PBEsol run on CsRbCaH4 (Cmcm) finished: formation enthalpy = -0.36 eV atom⁻¹
r2SCAN+SOC run on CaMg4Au2 (P4_2/mnm) (remark: doubtful: it includes the strain energy of another functional's geometry) finished: formation enthalpy = -0.54 eV atom⁻¹
r2SCAN run on LaSbO4 (I4_1/a) finished: formation enthalpy = -2.59 eV atom⁻¹
r2SCAN run on CrSn2 (Fddd) (remark: not the ground state; doubtful) finished: formation enthalpy = 0.28 eV atom⁻¹